Computed values

Calculations on BaCuSeF [P4/nmm] with HSE06 yield a net magnetization of 0.0 μ_B/atom.
Calculations on GaSi₃Sr₄ [Pmm2, orthorhombic] with r²SCAN+rVV10 yield a net magnetization of 0.0 μ_B/atom.
With r²SCAN, we obtain for HfPTi₂ [Cmcm, orthorhombic] a net magnetization of 0.0 μ_B/atom.
Calculations on MoO₄Sc [P2/c, monoclinic] with r²SCAN0 yield a net magnetization of 0.0 μ_B/atom.
Calculations on Co₄InO₈ [F-43m, cubic] with r²SCAN (remark: the magnetic order is undecided) yield a net magnetization of 0.0 μ_B/atom.
Calculations on tsumoite (BiTe) with PBEsol yield a net magnetization of 0.0 μ_B/atom.
Calculations on PtSnSr [Pnma, orthorhombic] with r²SCAN+rVV10 yield a net magnetization of 0.0 μ_B/atom.
Calculations on CoIn₃ [P4₂/mnm, tetragonal] with revTPSS yield a net magnetization of 0.0 μ_B/atom.
Calculations on C₂F₄ [P2₁/c, monoclinic] with rev-vdW-DF2 yield a net magnetization of 0.0 μ_B/atom.
With r²SCAN+rVV10, we obtain for Ga₆SnTe₁₀ [C2, monoclinic] a net magnetization of 0.0 μ_B/atom.
Calculations on BaBi₆La₅ [C2/m, monoclinic] with r²SCAN+rVV10 yield a net magnetization of 0.0 μ_B/atom.
With r²SCAN, we obtain for RbSn3 [P63/mmc] a net magnetization of 0.0 μ_B/atom.
Calculations on GeKNdS₄ [P2₁, monoclinic] with r²SCAN+rVV10 (remark: 4f moments left out) yield a net magnetization of 0.0 μ_B/atom.
Calculations on Hf₃N₄Sc₂ [C2/m, monoclinic] with r²SCAN yield a net magnetization of 0.0 μ_B/atom.
Calculations on Cd₃O₄Zn [Cmmm, orthorhombic] with r²SCAN yield a net magnetization of 0.0 μ_B/atom.
With r²SCAN, we obtain for AgCu₄Nd [F-43m, cubic] (remark: 4f moments left out) a net magnetization of 0.0 μ_B/atom.